First-principles data

A C atom (bonded to 2 O and C) of intact adsorbed tBuCOOH on OH-terminated amorphous Al₂O₃ (7.2 OH nm⁻²) (coverage 0.90 per nm²) was studied in r²SCAN on r²SCAN+rVV10 geometries (remark: one small patch, and a learned potential made the glass; the surface is metastable, as it has a lower form; less sure, as electrons probably drifted into a level that the hole pulls down), where its Bader charge of C (with the core hole, counting its charge) equals 0.48 e and its adsorbate's gain of Bader electrons with the core hole (which overstates the charge transfer) equals 0.19.
Within r²SCAN on r²SCAN+rVV10 geometries, a C atom (in C2H6InO3; bonded to 3 H and In) of the adsorbed product of the step O-InMe2* + O3 → O-InMe(CH2-OOOH)* (earlier: InMe3 binds at O-H and loses Me as CH4) on α-cristobalite SiO2(101) with 4.9 single silanols per nm² (coverage 0.61 per nm²) (remark: the product may have lower forms) is found to have a Bader charge of C (ground state) of -0.36 e, a Bader charge of C (with the core hole, counting its charge) of -1.21 e and an adsorbate's gain of Bader electrons with the core hole (which overstates the charge transfer) of 0.11.